Simulation summary

ZrHfO4 (Pc), substitutional F impurity at the O site adjacent to a substitutional Y impurity at the Zr site, polar orthorhombic phase, Hf and Zr in alternate (001) planes, charge 0, on the O site with 2 Zr at 2.04 to 2.16 Å and 1 Hf at 2.13 Å, atom: F with 1 Hf at 2.17 Å, 1 Y at 2.20 Å, 1 Zr at 2.26 Å and 6 O at 2.41 to 2.79 Å, part of the defect by r2SCAN meta-GGA => Bader charge of F (ground state) -0.81 e
GaAs(110) fully covered with Ga-OH and As-H groups (one OH per top Ga, one H per top As), F atom (in F5W; bonded to W; F-W 1.87 Å) of the adsorbed product of the step O-H* + WF6 → O-WF5* + HF, at a coverage of 0.74/nm² by r2SCAN on r2SCAN+rVV10 geometries (remark: the surface is metastable, as it has a lower form; the product may have lower forms) => Bader charge of F (ground state) -0.62 e